Computed values

Q: What does LDA give for Ca2ScNbO6 in Pmm2 (remark: doubtful: it includes the strain energy of another functional's geometry)?
A: The heat of formation is -3.36 eV per atom.

Task: estimate the LDA result for MnNi2O3 in P-3m1 (remark: doubtful: it includes the strain energy of another functional's geometry).
Answer: heat of formation -0.92 eV per atom